DFT results

We ran rev-vdW-DF2 on Ti(CH3)(ads) on Si-terminated TiSi2(111), C54 phase and found that its closest Ti(ads)–Si(surf) contact is 2.59 Å, its shortest bond between an Ti atom of the adsorbate and an Ti atom of the surface is 2.67 Å, its internal Ti-C bond length of the adsorbate is 2.08 Å and its internal C-H bond length of the adsorbate is 1.10 Å.
We ran LDA on polar orthorhombic (Pca21) Hf0.5Zr0.5O2 ((101) film at -2% biaxial strain, one quasi-random Hf16Zr16O64 cell) (remark: not checked against measurements) and found that its ⟨ε^S⟩, static relative permittivity is 21.7, its low-frequency dielectric constant along the growth direction at constant strain is 22.1, its ⟨ε_∞⟩ is 5.35, its ε_11^S (static, a = long axis) is 19.6, its static dielectric constant along b at fixed strain is 22.8 and its static relative permittivity ε_r along the polar c-axis at constant strain is 22.8.
When one Ir atom on suspended single-layer 1H-MoS2 with two vertically aligned S vacancies, one per face is calculated with RPBE on r²SCAN+rVV10 geometries (remark: the same calculation in r2SCAN+rVV10 missed its lab check), the maximum binding energy over all sites, relative to the free atom (positive = bound) is 4.38 eV, the transition-state energy for penetration relative to the free atom is -2.22 eV, the energy of the lowest-energy site referenced to the adatom on the pristine sheet is -1.93 eV and the ΔE_TS for passing through the sheet (ref. adatom on pristine sheet) is 0.22 eV.
We ran HSE06 on r²SCAN geometries on a Zn atom (bonded to 3 O; to 4 O without the defect; 2.11 Å from the defect) at an O vacancy (charge 0; the missing O was bonded to 2 In and 2 Zn; nearest metals Zn at 1.6 Å, In at 2.0 Å, Zn at 2.1 Å, In at 2.3 Å and Zn at 3.4 Å) in amorphous In-Zn mixed oxide with a molar In-to-Zn ratio of 1:1 (remark: such values missed their lab check; a learned potential made the glass; it may ionize in a larger cell; the sign means little, as η is near 1) and found that its ⁶⁷Zn quadrupolar coupling constant C_Q is -40.4 MHz.